Calculated properties

- Ti2MoGa2 (space group P4/mbm, tetragonal), (101) surface plane, t_film = 12.1 Å: HSE12s (remark: doubtful: it includes the strain energy of another functional's geometry) surface energy 2.18 J/m²
- MgZn6Ga2 (space group Immm), (010) surface, 14.9 Å film: HSE (remark: doubtful: it includes the strain energy of another functional's geometry) surface energy 0.81 J/m²
- perovskite CaHfS3, (100) surface plane, t_film = 7.0 Å: r²SCAN+SOC (remark: doubtful: it includes the strain energy of another functional's geometry) surface energy 0.70 J/m²
- GeSiCSn (space group Pmm2, orthorhombic), (100) surface plane, t_film = 9.0 Å: r²SCAN+SOC (remark: doubtful: it includes the strain energy of another functional's geometry) surface energy 0.93 J/m²